Simulation summary

Crystal & Symmetry & System & Functional & Remark & Result \\
\hline
CsTe2O6 & Fd-3m & - & r2SCAN & - & near-Fermi-level density of states (DOS, window half-width ≈ 0.4 eV) 0.056 states/eV per atom \\
NiAs-type MnTe & - & +2.4% biaxial strain parallel to (0001) & WC & - & magnetization M 0.00 Bohr magnetons per atom \\
RbAu3S2 & C2/m & - & PBE & doubtful & hole effective mass m_h* harmonically averaged over directions 1.521 m0 \\
cubic double perovskite Ba2YNbO6 & - & - & PBE & doubtful & electron effective mass 0.68 m0 \\
MoSeTe & - & sheet & PBEsol & doubtful & E_vac − E_CBM 3.45 eV \\
ordered Sn0.25Ge0.5Si0.25O2 & C2/m & - & PBEsol+D3 & - & electron effective mass 0.25 m0 \\
ordered Hf0.25Zr0.25Ti0.5N & Cm & +3% [010] uniaxial strain & PET-MAD-S 1.6 (machine-learned potential) & - & strain-induced change in total energy 8.921 meV per atom; applied uniaxial stress (σ > 0 for tension) 8.892 GPa \\
ordered Al1.5Ga1.5N2As & Amm2 & pressurized to 5 GPa & PBEsol & - & longest As–neighbour distance in the first coordination sphere 2.513 angstrom; (V − V_0)/V_0 -4.864 % \\
ZrGe3O8 & Immm & - & LAK & doubtful: it includes the strain energy of another functional's geometry & heat of formation -2.26 eV/atom \\
epsilon-CoSi & - & - & r2SCAN+rVV10 & - & calculated bandgap energy 0.00 eV \\
HfTi2SiO8 & Pm & +3% [010] uniaxial strain & r2SCAN & - & lattice parameter a 4.506 angstrom; unit-cell edge length b 3.052 angstrom; cell parameter along the c axis 9.060 angstrom; density 5.736 g/cm^3; average distance from each atom to its closest neighbor 1.898 angstrom; shortest Si–X distance (X in the first shell) 1.723 angstrom \\
MgScSe2I & I-4m2 & +0.75% shear strain between [001] and [100] & PBEsol & - & strain-induced change in total energy 0.056 meV per atom; τ 0.082 GPa \\